Calculated properties

HSE predicts that KRbAl2S4 in Pm has an average distance from Rb to its 12 nearest neighbors of 3.780 Å and an average distance from K to its 12 nearest neighbors of 3.794 Å.